Q: What does HSE06-D3//r2SCAN+rVV10 give for NH2 adsorbed on α-quartz SiO2(10-10) with 7.6 vicinal silanols per nm² (coverage 0.76 per nm², intact) (remark: the same calculation in r2SCAN+rVV10 missed its lab check)?
A: The adsorption energy, defined as E(adsorbate/surface) − E(surface) − E(free adsorbate) is -0.55 eV.

Q: What does LAK on r2SCAN geometries give for a Ga atom (bonded to 4 O; 3.81 Å from the defect) at interstitial H (charge -1; as a hydroxyl; nearest metals Ga at 2.2 Å, Ga at 2.3 Å, Ga at 2.3 Å, Ga at 2.6 Å and Ga at 2.7 Å) in amorphous indium-gallium oxide (1:5 In:Ga) (remark: such values missed their lab check; a learned potential made the glass; metals trap two of the electrons, and in HSE06 such forms are almost never as stable as charge +1; includes a lasting rearrangement of the glass)?
A: The ⁷¹Ga quadrupole coupling constant (C_Q) is 13.5 MHz.

Q: What does HSE06 (relaxed in HSE06) give for interstitial H in amorphous Ga-Sn-Zn oxide (Ga:Sn:Zn = 1:2:4) (remark: a learned potential made the glass; not checked against measurements; leaves out levels buried in the valence band)?
A: The site-to-site standard deviation of the filled KS defect state, q = -1, hydroxyl plus two trapped electrons is 0.20 eV.

Task: estimate the HSE06 on r2SCAN geometries result for an O atom (bonded to 3 In; 2.81 Å from the defect) at an O vacancy holding one H (charge -1; as H on metal; the missing O was bonded to 3 In; nearest metals In at 1.8 Å, In at 2.2 Å, In at 2.2 Å, In at 2.9 Å and In at 3.6 Å) in amorphous multicomponent oxide with In, Ga and Zn cations in a mole ratio of 10:1:1 (remark: such values missed their lab check; a learned potential made the glass; it may ionize in a larger cell; metals trap two of the electrons, and in HSE06 such forms are almost never as stable as charge +1).
Answer: C_Q(¹⁷O) 6.32 MHz

Q: What does r2SCAN give for Al diffusion along the coincidence interface of Cu(001) with TiN(001) (13:9 coincidence cell, rotation angle 33.7°, TiN strained by 1.5% and 1.5%) (remark: this method missed its lab check; an idealized interface)?
A: The migration barrier of the Al_Cu–V_Cu complex in the [110] direction is 0.99 eV, the migration barrier of the Al_Cu–V_Cu complex in the [-110] direction is 0.99 eV, the energy barrier for Al interstitial or interstitialcy migration along [110] is 1.11 eV and the energy barrier for Al interstitial or interstitialcy migration along [-110] is 1.11 eV.

Task: estimate the PBEsol on HSE06 geometries result for a sulfur–vacancy defect pair (SC–VSi) in 4H-SiC (P6_3mc, hexagonal) (4H polytype, charge 0, spin 1, on the hexagonal site of C and the hexagonal site of Si, about Cs symmetry, nucleus: S with 3 Si at 2.16 to 2.17 Å, part of the defect, 3.04 Å from the atom with the most spin) (remark: the isotropic part lacks core polarization).
Answer: isotropic ³³S hyperfine constant -5.12 MHz and dipolar part T of the ³³S hyperfine tensor (A∥ = A_iso + 2T) 0.06 MHz

Q: What does r2SCAN+rVV10//rev-vdW-DF2 give for I transfer to the surface (TaI5* → TaI4* + I*) on the Si-terminated TaSi2(10-12) slab with a preadsorbed H layer of 13.8 atoms nm⁻² (simulation cell of 1.53 nm² in the surface plane) (remark: the same calculation in rev-vdW-DF2 missed its lab check on clean surfaces' barriers; the surface itself rearranges; the layer rearranges into a higher form than its reference, and a lower one may exist; the clean surface was searched harder than the layer; it binds differently on the clean surface; the clean surface's value is doubtful)?
A: The E_TS(covered) − E_TS(clean), both relative to the gas phase is 2.21 eV.

Q: What does r2SCAN ΔSCF on r2SCAN+rVV10 geometries give for a surface Ge atom (bonded to 3 Ge, and to Si of the adsorbate; 0.5 Å below the adsorbate-free surface's top heavy atom) beside reacted Si2Cl6 (split into Cl5Si2 (on Ge) and Cl (on Ge)) on unpassivated germanium (100) in the p(2×2) tilted-dimer structure (coverage 0.78 × 10¹⁴ cm⁻²) (remark: its lab check passed, but had no case like this; a 3p hole stands in for the 3d one; other products may be lower)?
A: The E_B(Ge 3d5/2) (adsorbate-free surface E_vac = 0, calibrated to one experimental line) is 33.95 eV, the Ge 3d5/2 core-level shift with respect to the substrate line is 0.15 eV, the initial-state term of ΔE_B(Ge 3d5/2) relative to the substrate line is 0.07 eV and the core-hole screening contribution to the Ge 3d5/2 BE shift relative to the substrate signal is 0.08 eV.

Task: estimate the HISS result for Pb on Zn's site in zinc-blende ZnS (F-43m) (net spin 1 μB at charge +1 and 0 μB at charge 0) (remark: such barriers missed their lab check, and real ones can be far lower).
Answer: classical e⁻ capture barrier (CCD curve crossing, q_initial = +1) 1.67 eV, Marcus activation energy for electron capture by the defect in charge state +1 2.10 eV, height of the crossing point above the initial-state minimum in the configuration coordinate diagram, hole capture at q = 0 0.65 eV and Marcus barrier height for hole trapping at the defect with charge 0 0.42 eV

Task: estimate the PBEsol + harmonic transition-state theory on rescaled r2SCAN geometries and vibrations result for Br migration by the interstitial mechanism in Pd (Fm-3m) (under 1 bar each of HBr and H2, as if the solution stayed dilute and no compound formed) (remark: not checked against measurements; run without spin, though r2SCAN would give the crystal moments; the small cell strains the interstitial, raising its energy; the small cell strains the saddle, raising its energy; the barrier differs much at the rougher settings that chose the path).
Answer: log10 permeability in atoms/(m·s) at 100 °C -54.6, log10 permeability in atoms/(m·s) at 400 °C -22.5 and log10 permeability in atoms/(m·s) at 800 °C -7.5

Task: estimate the HISS result for O-site N near the a-Al2O3/a-In3GaZn2O8 interface (0.1 Å deep in a-In3GaZn2O8, measured from interface 1) (remark: one site in one model; a metastable level in HSE06; the glass itself may hold the carrier; the same calculation in HSE06 missed its lab check).
Answer: thermodynamic charge-state transition energy (0/-1) measured from the valence band top of amorphous In3GaZn2O8 2.32 eV

Q: What does HISS give for B on Be's site in wurtzite BeO (P63mc) (net spin 1 μB at charge -2 and 0 μB at charge -3, in a metastable form at charge -3) (remark: it has rearranged away from the named sites; one charge is never the lowest (negative U); such values missed their lab check)?
A: The E_opt (vertical), electron photoionization to the conduction band from charge -3 is 3.95 eV and the E_em for hole capture at q = -3 (vertical, if radiative) is 6.89 eV.

Task: estimate the LAK on r2SCAN geometries result for an O atom (bonded to 1 In, 1 Ga and 2 Zn; to 2 In, 1 Ga and 1 Zn without the defect; 3.13 Å from the defect) at an O vacancy (charge +2; the missing O was bonded to 1 In, 1 Ga and 1 Zn; nearest metals Zn at 1.8 Å, In at 2.3 Å, Ga at 2.5 Å, Ga at 3.5 Å and In at 4.0 Å) in amorphous InGaZnO4 of low density (5.24 g/cm³) (remark: such values missed their lab check; a learned potential made the glass; includes a lasting rearrangement of the glass).
Answer: C_Q(¹⁷O) -2.56 MHz

Task: estimate the HSE06 on r2SCAN geometries result for an O atom (bonded to 3 Ga; 2.86 Å from the defect) at an O vacancy with one H 2.6 Å away (charge -1; as H on metal; the missing O was bonded to 3 Ga; the metals nearest to the vacant site are Ga at 1.4 Å, Ga at 1.6 Å, Ga at 2.2 Å, Ga at 3.4 Å and Zn at 3.4 Å) in amorphous gallium-zinc oxide (2:1 Ga:Zn) (remark: such values missed their lab check; a learned potential made the glass; metals trap two of the electrons).
Answer: C_Q(¹⁷O) 5.71 MHz

Task: estimate the LAK on r2SCAN geometries result for ZnTe (F-43m) with a substitutional indium concentration of 1.1×10²¹ cm⁻³ (6.25% of the zinc sublattice) (non-SOC calculation, ordered array of charge-neutral dopants, undoped r2SCAN+rVV10 cell parameters) (remark: not checked against measurements; its carriers are neither clearly free nor bound).
Answer: supercell magnetic moment per dopant atom 1 Bohr magnetons, magnetic moment of the indium atom 0.23 Bohr magnetons and mag. moment on the atoms bonded to In 0.42 Bohr magnetons

Q: What does PBEsol on rescaled r2SCAN geometries give for cleavage through a sheet of Y on Rh sites in the (111) plane of Rh (Fm-3m) (4.0 Y per nm² or 1 per 4 primitive cells of the plane, neutral cell, cut between atomic planes 2.19 Å apart) (remark: not checked against measurements; may be of another magnetic state)?
A: The change in unrelaxed cleavage energy per Y atom with respect to the pristine crystal is -0.76 eV, the maximum traction under rigid separation (estimated at the r2SCAN peak-traction opening) is 31.7 GPa and the peak traction change Δσ_max/σ_max,0 relative to the pure crystal (estimated at the r²SCAN peak opening) is -16.2 %.

Task: estimate the LAK with a full core hole on r2SCAN geometries result for an O atom (neighbours Ga at 1.81 Å (which has 4 O), Zn at 2.00 Å (4 O), In at 2.11 Å (5 O)) in amorphous multicomponent oxide with In, Ga and Zn cations in a mole ratio of 2:1:2 (melt-quench model no. 6, without defects, 1 eV smearing, energy calibration from the experimental ZnO peak position) (remark: such values missed their lab check; a learned potential made the glass).
Answer: onset energy of the oxygen K-edge NEXAFS spectrum at the 0.25 Mb level 532.09 eV, normalized first moment of the O K-edge XAS spectrum over 528–548 eV 538.23 eV, X-ray absorption peak energy E_p (O K edge, 1st of 3 peaks) 534.6 eV, energy position of oxygen K-edge XANES peak 2 of 3 536.3 eV and energy of the 3rd of 3 peaks in the O K-edge XAS spectrum 544.9 eV

Q: What does r2SCAN+rVV10 give for the reaction Cu* + HCl(g) + pyridine(g) → Cu vacancy holding 1 H + CuCl(py)(g) (py = pyridine) at a top Cu atom (originally bonded to 1 O) on clean Cu2O(111) (lateral cell area of 1.24 nm²) (remark: not checked against measurements; its electronic state is in doubt)?
A: The overall reaction energy per atom removed is -0.62 eV.

Task: estimate the rev-vdW-DF2 result for the reaction cyclo[C(CH3)(SiH)CHCHCHCH]* → cyclo[C(CH3)(Si)CHCHCHCH]* + H* on Si-terminated HfSi(210) (axes b < c < a) (remark: not checked against measurements).
Answer: reaction energy for separately adsorbed reactants and products 0.25 eV

Q: What does BEEF-vdW on rev-vdW-DF2 geometries give for an ordered monolayer of the thiol C18H38S (R-SH → RS* + ½ H2, R = octadecyl) on bare Ti(0001) (remark: not checked against measurements; r2SCAN+rVV10's magnetism here may be an artefact; a small difference, which magnifies errors; at one density or more, without spin, though the layer may be magnetic)?
A: The differential reaction energy per molecule from 3.85 to 4.49 molecules/nm² (negative = favorable) is -3.7 eV and the differential reaction energy per molecule from 4.49 to 5.39 molecules/nm² (negative = favorable) is -2.2 eV.

Q: What does rev-vdW-DF2 give for the band of the symmetric N-H stretch of hydrogen-bonded NH2 bonded to Hf and Si (one mode per cell) at the reacting site after the step N-H* + HfCl4 → N-HfCl3* + HCl on β-Si3N4(0001) with 6.0 NH2 and 6.0 NH per nm² (1.5 nm² cell) (remark: such values missed their lab check in r2SCAN+rVV10; the product may have lower forms)?
A: The harmonic frequency ω is 3267 cm⁻¹.

Q: What does r2SCAN on r2SCAN+rVV10 geometries give for the reaction W-O + NH3 → W-NH2 + H-O of one molecule with one W-O bond in amorphous-phase WO3 (one site picked for a low-lying product, d(W–O) = 1.83 Å, ∠W–O–W = 112°, attacked W bound to 6 O, leaving O to 2 W) (remark: not checked against measurements; a learned potential made the glass; other bonds change too; its cells are open ones, with large voids; the search is unsure in glasses with a metal)?
A: The E(pre-reaction complex) − E(empty glass) − E(free molecule) is -1.21 eV.

Task: estimate the r2SCAN+rVV10 result for the reaction Hf-O + NH3 → Hf-NH2 + H-O of one molecule with one Hf-O bond in amorphous-phase Hf2Si2O5N2 (in the cleavage product of an individual 2.02 Å Hf–O bond chosen for a low-lying transition state, target Hf bearing 6 O, departing O shared by 2 Hf, bridging angle 104°) (remark: a learned potential made the glass; other bonds change too).
Answer: Bader charge on the attacked Hf atom 2.65 e, atoms-in-molecules (AIM) net charge of the leaving oxygen -1.32 e, q_Bader(N of the molecule) -1.41 e and net Bader charge on the transferring H 0.63 e

Q: What does B3LYP-D4/C-PCM give for the transition state for hydrolysis of the Ti-O bond of the Ti(OH)3-OTi(OH)3 cluster model of TiO2 in water (1 further explicit water, in pure water, hydrolysis; at this point: Ti-O breaks)?
A: The r(Ti–O_leaving) is 3.019 angstrom and the imaginary frequency magnitude is 61 cm⁻¹.